Within r2SCAN+rVV10, C7H7I2N [Pbcn] is found to have an I 5p electron count per atom (filled states) of 4.9 and an I 5p-band center vs. VBM (occupied states) of -1.62 eV.